Calculated properties

Q: What does r2SCAN meta-GGA give for AgCu2VSe4 [P-42m]?
A: The Raman shift of the strongest line is 225 cm⁻¹, the area % of the strongest Raman peak is 48, the Raman efficiency of the strongest peak is 4200 ×10⁻⁹ per cm per sr, the total Raman scattering efficiency is 8800 ×10⁻⁹ per cm per sr and the average electronic contribution to the dielectric constant is 7.12.

Task: estimate the r2SCAN meta-GGA result for AgBiMo2O8 [I-4].
Answer: powder SHG coefficient 6.93 pm/V, max. d_SHG (all polarizations parallel) 9.46 pm/V and Miller's ratio 0.075 pm/V